DFT (PBE) predicts that a 2D sheet of ordered In0.5Ga0.5Se (-1.6% uniaxial strain in its plane, at right angles to a shortest lattice vector) (remark: doubtful) has an electron affinity of 4.33 eV.